DFT results

crystal & space group & case & functional & remark & result & experimental value \\
\hline
Mo2RuNi & P4/mmm & Mn substituting for Ni, 1 in 8 & r²SCAN & - & cell length a 3.792 Å; lattice parameter c 3.843 Å; average of the 12 shortest interatomic distances from the doping site 2.725 Å; relative change in volume per atom 0.797 % & - \\
Nb$_{13}$Ti$_{3}$ & #38 & titanium-site hafnium (Hf$_{Ti}$) (next to 12 Nb and 2 Ti), substitution level 1/6 & r²SCAN & - & cell length a 6.625 Å; lattice parameter b 9.333 Å; lattice parameter c 9.320 Å; average of the 14 shortest interatomic distances from the doping site 3.095 Å; relative change in volume per atom 0.849 % & - \\
rhombohedral lanthanum aluminate & - & aluminum-site zinc (Zn$_{Al}$), substitution level 1/14 & r²SCAN & - & cell length a 5.389 Å; lattice parameter c 13.13 Å; average of the 6 shortest interatomic distances from the doping site 2.004 Å; relative change in volume per atom 0.955 % & - \\
Cu$_{4}$Ag & #139 & - & r²SCAN & - & cell length a 2.671 Å; lattice parameter c 17.74 Å & - \\
Ti$_{7}$C$_{3}$N$_{4}$ & #166 & titanium-site zirconium (Zr$_{Ti}$) (site 2 of 4), 4.76% Zr doping & r²SCAN & - & cell length a 3.034 Å; lattice parameter c 52.13 Å; average of the 6 shortest interatomic distances from the doping site 2.225 Å; relative change in volume per atom 1.476 % & - \\
Cu$_{5}$Ni & #38 & - & r²SCAN & - & cell length a 4.125 Å; lattice parameter b 2.518 Å; lattice parameter c 12.99 Å & - \\
Zn$_{2}$Rh$_{3}$Sb & #164 & - & r²SCAN & - & cell length a 4.343 Å; lattice parameter c 5.328 Å; density ρ 10.71 g/cm³; mean NN distance 2.590 Å; shortest interatomic distance 2.569 Å & - \\
Ta2N & P-31m & - & r²SCAN & - & cell length a 5.292 Å; lattice parameter c 4.929 Å & a = 5.255, c = 4.919 Å (trigonal) \\
fergusonite lanthanum niobate & - & niobium-site gold (Au$_{Nb}$), substitution level 1/4 & GGA-PBEsol & doubtful: the cells may differ in a second way, such as a distortion that only some of them made, so their differences needn't come from the stated change & cell length a 7.131 Å; lattice parameter b 11.26 Å; lattice parameter c 5.129 Å; relative change in volume per atom -1.803 % & - \\
SnYLa$_{2}$ & #123 & tin-site lead (Pb$_{Sn}$), 25% Pb doping & r²SCAN & - & cell length a 4.864 Å; lattice parameter c 5.216 Å; average of the 12 shortest interatomic distances from the doping site 3.554 Å; relative change in volume per atom 0.467 % & - \\
Ca$_{2}$SrTe$_{3}$ & #164 & tellurium-site iodine (I$_{Te}$) (next to 3 Ca and 3 Sr), substitution level 1/12 & r²SCAN & - & cell length a 4.587 Å; lattice parameter c 11.21 Å; average of the 6 shortest interatomic distances from the doping site 3.373 Å; relative change in volume per atom -0.344 % & - \\
NbTi$_{4}$Zr$_{2}$N$_{7}$ & #166 & nitrogen-site oxygen (O$_{N}$) (site 2 of 4), 4.76% O doping & r²SCAN & - & cell length a 3.087 Å; lattice parameter c 53.07 Å; average of the 6 shortest interatomic distances from the doping site 2.270 Å; relative change in volume per atom 0.313 % & - \\
Ti6CN & P-31c & - & r²SCAN & - & cell length a 5.178 Å; lattice parameter c 9.719 Å & - \\
Pd$_{4}$TiHf$_{2}$As$_{4}$ & #1 & hafnium-site lutetium (Lu$_{Hf}$) (15-fold site), substitution level 1/6 & r²SCAN & - & cell length a 3.868 Å; lattice parameter b 6.509 Å; lattice parameter c 7.678 Å; average of the 15 shortest interatomic distances from the doping site 3.085 Å; relative change in volume per atom 0.662 % & - \\
AlSrSiN$_{3}$ & #4 & - & r²SCAN & - & cell length a 5.691 Å; lattice parameter b 5.159 Å; lattice parameter c 5.726 Å & - \\
Ti$_{3}$ScAs$_{2}$ & #107 & - & r²SCAN & - & cell length a 3.742 Å; lattice parameter c 14.47 Å; density ρ 5.544 g/cm³; mean NN distance 2.681 Å; average distance from As to its 9 nearest neighbors 2.711 Å & - \\
η-Cu$_{2}$Ti$_{4}$O & - & oxygen-site boron (B$_{O}$), substitution level 1/4 & r²SCAN & - & cell length a 11.46 Å; average of the 6 shortest interatomic distances from the doping site 2.164 Å; relative change in volume per atom 1.926 % & - \\
AgPt$_{3}$Ca$_{2}$Ge$_{4}$ & #115 & - & r²SCAN & - & cell length a 4.339 Å; lattice parameter c 10.18 Å & - \\
SnS (tin monosulfide) & #11 & - & r2SCAN+rVV10 & - & cell length a 4.252 Å; lattice parameter b 4.014 Å; lattice parameter c 5.974 Å & - \\
Bi$_{2}$La$_{4}$AsN$_{2}$ & #12 & - & r²SCAN & - & cell length a 16.42 Å; lattice parameter b 4.238 Å; lattice parameter c 9.262 Å & - \\
Cu2ZnSnS4 & I-42m & Nb substituting for Zn, 1 in 4 & r²SCAN & - & cell length a 5.525 Å; lattice parameter c 10.66 Å; average of the 4 shortest interatomic distances from the doping site 2.314 Å; relative change in volume per atom 2.632 % & - \\
PdMoHf$_{2}$ & #225 & - & r²SCAN & - & cell length a 6.584 Å & - \\
Sn$_{4}$Ni$_{15}$Sb & #123 & - & r²SCAN & - & cell length a 3.688 Å; lattice parameter c 18.43 Å & - \\
FeMo$_{3}$Nb$_{4}$ & #47 & - & GGA-PBEsol & - & cell length a 3.166 Å; lattice parameter b 4.465 Å; lattice parameter c 8.900 Å & - \\